Q: What does r2SCAN meta-GGA give for CaY2O [R-3m]?
A: The largest atom-resolved magnetic moment is 0.13 μB, the saturation magnetic polarisation Js is 0.00 T, the magnitude of the spin polarisation of the Fermi-level density of states is 0.00 % and the lowest energy among non-FM spin configurations, referenced to FM is -62 meV per magnetic atom.

Task: estimate the r2SCAN meta-GGA result for Ag3AuIn [Pnma].
Answer: calculated VBM–CBM gap 0.00 eV

Task: estimate the r2SCANh result for ordered Ag2CdSn0.25Si0.75S4 [I-4m2].
Answer: calculated band gap with SOC 1.80 eV, theoretical density 4.62 g/cm^3 and E_hull (compound itself excluded from the hull) 17 meV/atom

Task: estimate the a search for surface states (r2SCAN+rVV10) result for hexagonal InGaO3 [P63/mmc] (face: (1 1 0)).
Answer: calculated portion of the bandgap spanned by surface states 0.27 eV, calculated intrusion of filled surface bands into the bulk gap 0.00 eV and calculated extent of unoccupied surface states into the band gap 0.27 eV

Task: estimate the r2SCAN+rVV10, against HSE06's band edges result for interstitial chlorine in ordered InAs0.25P0.75 [P-43m].
Answer: donor CTL below the CB minimum 0.26 eV, EA − EV 0.88 eV and depth ΔE of the deepest defect level from the closer of Ec and Ev 0.26 eV

Q: What does r2SCAN meta-GGA give for a (112)-oriented TiTa2B4 surface [Immm] (remark: on (112), with the saddle 0.40 eV below the gas)?
A: The r2SCAN H2(g) dissociative chemisorption barrier is 0 eV.

Q: What does r2SCAN meta-GGA give for a (01-1)-oriented Na7Sr8Mn8SnH48 surface [Cm] (remark: may be polar)?
A: The surface energy γ is 0.39 J/m².

Task: estimate the r2SCAN meta-GGA result for BiSc6S3 [P21/m].
Answer: cell volume per atom 20.9 Å3/atom